BaPtNiAs2 (space group I-4m2)
functional: v2-sregTM
average DOS within approximately ±0.2 eV of the Fermi level: 0.771 states/eV per atom

TiNb4CN4 (space group P3m1)
functional: r2SCAN
average DOS within approximately ±0.2 eV of the Fermi level: 0.473 states/eV per atom

V3PtN (space group Pmmm)
functional: r2SCAN+SOC
average DOS within approximately ±0.2 eV of the Fermi level: 0.782 states/eV per atom

Ti2VPd (space group P4_2/mmc)
functional: PBEsol
average DOS within approximately ±0.2 eV of the Fermi level: 0.990 states/eV per atom
G_VRH: 71.60 GPa
E_Hill: 188.4 GPa
elastic stiffness c11: 286.9 GPa
elastic stiffness c12: 100.2 GPa
elastic stiffness c13: 111.2 GPa

Fe5Ga (space group Cmmm), +1.6% (001) biaxial strain, out-of-plane dimension fixed
functional: PBEsol
average DOS within approximately ±0.2 eV of the Fermi level: 0.845 states/eV per atom
spin polarisation in the vicinity of the Fermi level: -13.24 %
highest spin moment of any atom: 2.406 Bohr magnetons
strain energy Es: 6.691 meV/atom
avg. in-plane stress (+ = tension): 5.777 GPa

Nb2Ni (space group Fmmm)
functional: optB88-vdW
average DOS within approximately ±0.2 eV of the Fermi level: 0.810 states/eV per atom
average vF: 4.608 10⁵ m/s

Ca2Ag3Au (space group R-3m)
functional: AM05
average DOS within approximately ±0.2 eV of the Fermi level: 0.619 states/eV per atom

ScTiCu4SiAl (space group P4/mmm)
functional: LAK
average DOS within approximately ±0.2 eV of the Fermi level: 0.337 states/eV per atom

Ta2AlC MAX phase (space group P6_3/mmc)
functional: HSE06
average DOS within approximately ±0.2 eV of the Fermi level: 0.281 states/eV per atom

Ti2MoGa (space group P4/mmm)
functional: WC
average DOS within approximately ±0.2 eV of the Fermi level: 0.653 states/eV per atom
average vF: 3.593 10⁵ m/s

Cr3Co (space group Pmmm)
functional: HSE06
average DOS within approximately ±0.2 eV of the Fermi level: 0.584 states/eV per atom
average vF: 5.073 10⁵ m/s

Zr2TaSiC4 (space group P3m1), (11-20) plane strained biaxially by +3%
functional: PBEsol
average DOS within approximately ±0.2 eV of the Fermi level: 0.400 states/eV per atom
strain energy Es: 23.77 meV/atom
avg. in-plane stress (+ = tension): 8.948 GPa

Zr6Si2Al (space group P-62m)
functional: SCAN
average DOS within approximately ±0.2 eV of the Fermi level: 1.064 states/eV per atom

NbMo (space group Cmm2)
functional: MS2
average DOS within approximately ±0.2 eV of the Fermi level: 0.680 states/eV per atom

PtSiP2 (space group P-4m2), at the lattice parameters of NiSiP2
functional: HISS
average DOS within approximately ±0.2 eV of the Fermi level: 0.198 states/eV per atom
average vF: 7.778 10⁵ m/s

Au5Pd (space group R32)
functional: r2SCAN
average DOS within approximately ±0.2 eV of the Fermi level: 0.292 states/eV per atom